orthorhombic GaInAuZr in Pmmm | DFT (r2SCAN) | distance between the nearest gold and indium atoms 2.92 angstrom | distance between the nearest zirconium and gallium atoms 2.92 angstrom
CaMg11Pd in C2/m | DFT (r2SCAN) | ρλ figure of merit along the worst transport axis 14.2 ×10⁻¹⁶ Ω m²
Ce2NiIr in P21/m | DFT (r2SCAN) | 5d orbital population per Ir atom (occupied states) 7.9 | E_F-referenced center of mass of the occupied Ir 5d partial DOS -3.01 eV
monoclinic ordered BBr2Cl in Pm | r²SCAN+rVV10 | distance between the nearest boron and chlorine atoms 1.74 angstrom | distance between the nearest boron and bromine atoms 1.90 angstrom
orthorhombic PtPdV in Imm2 | DFT (r2SCAN) | EFG V_zz (V) 3.00 ×10²¹ V/m² | asymmetry parameter η of the V EFG tensor 0.55 | magnitude of C_Q(V) 3.77 MHz | V NQR frequency ν_NQR (highest line) 0.782 MHz | EFG V_zz (Pd) 4.26 ×10²¹ V/m² | asymmetry parameter η of the Pd EFG tensor 0.16
rhombohedral AlZn17Ca in R3m | DFT (r2SCAN) | formation energy from the elements -0.06 eV per atom
RbKWS4 in P21/m | r²SCAN+rVV10 | calculated direct gap E_g,dir with spin-orbit coupling included 2.25 eV
tetragonal Sn9Au7Sr4 in P-4m2 | DFT (r2SCAN) | ⟨q_Bader⟩(Sr) 1.46 e | ⟨q_Bader⟩(Au) -1.06 e | ⟨q_Bader⟩(Sn) 0.18 e
monoclinic VNiSe4 in Cm | r²SCAN+rVV10 | magnitude of C_Q(V) 4.14 MHz | V NQR frequency ν_NQR (highest line) 0.867 MHz
Zn4(P2S6)3 in C2/m | r²SCAN+rVV10 | mean atoms-in-molecules (AIM) basin volume for Zn 13.0 Å^3 | mean atoms-in-molecules (AIM) basin volume for P 10.5 Å^3 | mean atoms-in-molecules (AIM) basin volume for S 28.4 Å^3
triclinic C14H16N2O5S in P-1 | r²SCAN+rVV10 | distance between the nearest hydrogen and oxygen atoms 1.01 angstrom | distance between the nearest carbon and hydrogen atoms 1.08 angstrom | distance between the nearest carbon and oxygen atoms 1.24 angstrom | distance between the nearest carbon and nitrogen atoms 1.33 angstrom | d_NN(C–C) 1.38 angstrom | distance between the nearest carbon and sulfur atoms 1.75 angstrom
triclinic NpHg2O4 in P-1 | r²SCAN+rVV10 | ⟨q_Bader⟩(Hg) 0.63 e | ⟨q_Bader⟩(Np) 2.78 e | ⟨q_Bader⟩(O) -1.01 e
tetragonal AlGa14Ag in P4/mmm | DFT (r2SCAN) | ρλ figure of merit along the worst transport axis 8.25 ×10⁻¹⁶ Ω m²
monoclinic CrBaF6 in C2/m | hybrid DFT (HSE06) | largest sphere-integrated Cr moment magnitude 1.63 μB
orthorhombic AlZrHf6 in Amm2 | DFT (r2SCAN) | spectral reflectance R(λ) at 450 nm 51 % | spectral reflectance R(λ) at 550 nm 61 % | spectral reflectance R(λ) at 633 nm 61 % | spectral reflectance R(λ) at 650 nm 62 %
tetragonal ZnNi2Ti in P4/mmm | DFT (r2SCAN) | distance between the nearest titanium and nickel atoms 2.53 angstrom | distance between the nearest nickel and zinc atoms 2.54 angstrom
monoclinic C7H6N2S2 in P21/c | r²SCAN+rVV10 | formation energy from the elements 0.04 eV per atom
monoclinic ZnSr3Si2 in P21/c | DFT (r2SCAN) | formation energy from the elements -0.41 eV per atom
Pd4AgAu5 in P4/mmm | DFT (r2SCAN) | ρλ figure of merit along the worst transport axis 16.7 ×10⁻¹⁶ Ω m²
tetragonal GaZn2Ni5B2 in P4/mbm | DFT (r2SCAN) | DOS at E_F 0.40 per eV per atom
bartelkeite (PbFeGe3O7(OH)2·H2O) | r²SCAN+U | G 46.2 GPa | Young's modulus 121 GPa | Poisson's ratio 0.30 | ρ_calc 5.31 g/cc | K 102 GPa | A^U 0.23
orthorhombic BaTl2I4 in Cmmm | r²SCAN+rVV10 | hole effective mass along the a axis 0.33 m_0 | c-axis hole effective mass 0.41 m_0 | hole mass along the b-axis 0.56 m_0
orthorhombic Rh4Ca3Ge4 in Immm | DFT (r2SCAN) | partial DOS of Ca 3d states at E_F per eV and Ca atom 0.23 | partial DOS of Rh 4d states at E_F per eV and Rh atom 0.40 | partial DOS of Ge 4s states at E_F per eV and Ge atom 0.030 | partial DOS of Ge 4p states at E_F per eV and Ge atom 0.43
SrPt3Au9 in C2/m | DFT (r2SCAN) | mean atomic volume 18.8 A^3/atom
monoclinic NiY4S3 in P2/c | DFT (r2SCAN) | imaginary part of the interband dielectric function at 3 eV 6.2 | imaginary part of the interband dielectric function at 5 eV 6.4
Ca2SeS in P4/nmm | r²SCAN with spin–orbit coupling | energy separation between the VBM and the split-off band 0.30 eV | valence-band spin splitting Δ_v 0.00 meV | spin-splitting coefficient α_VB 0.00 eV Å | magnitude of the conduction-band spin splitting 0.00 meV | spin-splitting coefficient α for conduction electrons 0.00 eV Å
triclinic VCu2BiO6 in P-1 | r²SCAN+U | mean atoms-in-molecules (AIM) basin volume for Bi 19.8 Å^3 | mean atoms-in-molecules (AIM) basin volume for Cu 10.0 Å^3 | mean atoms-in-molecules (AIM) basin volume for V 7.5 Å^3 | mean atoms-in-molecules (AIM) basin volume for O 13.4 Å^3
Bi3Se4 in Cmmm | r²SCAN+rVV10 | C11 49.5 GPa | C12 19.6 GPa | C13 61.1 GPa | C22 118 GPa | C23 21.1 GPa | C33 68.8 GPa
triclinic C9H6FeO8 in P-1 | r²SCAN+rVV10 | energy separation between the two highest valence bands 0.04 eV
tetragonal BiCe2SbSe2 in P-4m2 | r²SCAN+rVV10 | formation energy from the elements -1.60 eV per atom
monoclinic Ir3Rh3Ti2 in Pm | DFT (r2SCAN) | mean atoms-in-molecules (AIM) basin volume for Ti 8.6 Å^3 | mean atoms-in-molecules (AIM) basin volume for Rh 15.0 Å^3 | mean atoms-in-molecules (AIM) basin volume for Ir 17.1 Å^3
monoclinic Ga5Au2Mg12 in C2/m | DFT (r2SCAN) | free-carrier plasma frequency 4.11 eV | rms electron group velocity at E_F 6.35 ×10⁵ m/s | ρ_0 × λ 19.9 ×10⁻¹⁶ Ω m² | lowest Drude plasma frequency 3.39 eV | Drude plasma energy (maximum over directions) 4.80 eV | ρ × λ (best axis) 15.0 ×10⁻¹⁶ Ω m²